First-principles data

Q: What does DFT (PBEsol) give for the (001) surface of Ir2MnNi6 [#2] (film 16.2 angstroms in thickness) (remark: not the ground state)?
A: The work function is 4.7 eV.

Task: estimate the DFT (PBEsol) result for CoIr2Mo [#139].
Answer: longitudinal speed of sound in a polycrystal 5.731 km/s, transverse speed of sound in a polycrystal 3.234 km/s and elastic Debye temperature 450.5 K